DFT results

Calculations on MgFeNi3Al5 (space group P3m1) with GGA-PBE yield a largest spin moment on one atom of 1.280 μB.

Calculations on TiNbAs<sub>2</sub>Cl<sub>2</sub> (space group P2/m) with GGA-PBEsol yield a density of 5.289 g/cm³, a mean distance to the nearest neighbour of 2.488 Å, a lattice constant a of 5.916 Å, a lattice constant b of 3.231 Å, a lattice constant c of 6.018 Å and a β of the conventional cell of 99.32 °.

With GGA-PBE, we obtain for Mn<sub>2</sub>PdZn (space group P4/mmm) (biaxially strained by +2.4% in the (001) plane, cell otherwise fixed) (remark: not the ground state) a density of states within about 0.2 eV of the Fermi level of 0.600 states/eV per atom, a mean Fermi velocity of 4.849 10⁵ m/s, a spin polarisation near the Fermi level of -37.69 %, a largest spin moment on one atom of 3.759 μB, an energy relative to the unstrained cell of 10.40 meV/atom and a mean in-plane stress, positive in tension of 4.622 GPa.

Calculations on CrBr<sub>2</sub> (space group C2/m) (under 6 GPa pressure) with r2SCAN+rVV10 (remark: not the ground state) yield a lowest optical phonon at the zone centre (negative if imaginary) of 97.35 cm⁻¹.

Calculations on ordered SnS<sub>1.25</sub>Se<sub>0.75</sub> (space group P3m1) (biaxially strained by -4.5% in the (0001) plane, cell otherwise fixed) with PBE+D3(BJ) yield an energy relative to the unstrained cell of 50.94 meV/atom and a mean in-plane stress, positive in tension of -8.157 GPa.

With r2SCAN meta-GGA, we obtain for zinc-blende AlP (space group F-43m) (+2.25% shear strain between [110] and [001]) a hole mass (harmonic mean over directions) of 0.384 m_e, an energy relative to the unstrained cell of 2.189 meV/atom and a shear stress of 1.522 GPa.

With DFT-LDA, we obtain for MnFePd3Co3 (space group P2/m) a net magnetic moment of 1.49 μB/atom.

With GGA-PBEsol, we obtain for HfSi2 (space group Fddd) an elastic Debye temperature of 481.2 K.

With DFT-LDA, we obtain for CuAu-I Ga<sub>0.5</sub>Al<sub>0.5</sub>As a lowest optical phonon at the zone centre (negative if imaginary) of 84.54 cm⁻¹.

Calculations on ordered Mg<sub>0.375</sub>Zn<sub>0.625</sub>Te (space group Pm) with MACE-MPA-0+D3(BJ) (machine-learned potential) yield a formation energy of -0.48 eV/atom.

With PBE0, we obtain for tetragonal perovskite PbTiO<sub>3</sub> (biaxially strained by +2% in the (110) plane, cell otherwise fixed) a computed band gap of 4.05 eV.

With SevenNet-0 (machine-learned potential), we obtain for ordered Ge<sub>0.3</sub>Si<sub>0.7</sub> (space group Cm) a bulk modulus of 78 GPa.